Simulation summary

formula & symmetry & case & method & remark & highest optical phonon frequency at Γ [cm^-1] \\
\hline
Al$_3$As$_2$Sb & P3m1 & - & r2SCAN meta-GGA & without LO-TO splitting & 382 \\
MnFeAl$_2$ & P4/mmm & (100) plane strained biaxially by +2%, remaining dimensions unchanged & HSE06 hybrid DFT & without LO-TO splitting & 294 \\
WGe & P2$_1$3 & uniaxially strained by -1.5% along [111] & r2SCAN meta-GGA & without LO-TO splitting & 304 \\
Rb$_2$ZrClI$_3$Br$_2$ & Cm & uniaxially strained by +1% along [001] & DFT (PBEsol) & without LO-TO splitting & 297 \\